Rb2In3Re5O20 (C2/c) by DFT-r2SCAN -> density 5.38 g/cm³, energy above competing phases 116 meV/atom, cohesive energy 5.21 eV/atom
GdSc$_{22}$TiTe$_{12}$S$_{24}$ (Pm) by r2SCAN+rVV10 -> density 3.88 g/cm³, energy above competing phases 39 meV/atom, cohesive energy 5.33 eV/atom
V$_5$Cu$_4$ (I4/mmm) by DFT-r2SCAN -> density 7.37 g/cm³, cohesive energy 4.31 eV/atom, states at Fermi level 0.631 per eV per atom
La2Au2In (P4/mbm), (221) surface by r2SCAN+rVV10 -> surface energy 1.2 J/m2
NaLiO (Pnma), neutral O vacancy by DFT-r2SCAN -> energy of a vacancy of the most electronegative element 6.67 eV, change of the net moment by a vacancy 0.00 μB
BaHf$_3$V$_8$O$_{24}$ (P-1), element: V by PBEsol+U+V -> mean U by linear response 6.48 eV, mean V to the ligands by linear response 1.39 eV, d share of the valence-band top by PBEsol+U+V 38 %
Li$_2$Ca$_2$MgSn$_2$Te$_6$ (R3m) by r2SCAN+rVV10 -> theoretical least direct gap 0.95 eV
Al2Ti4N3 (P-3m1), (0001) surface by DFT-r2SCAN -> work function 4.1 eV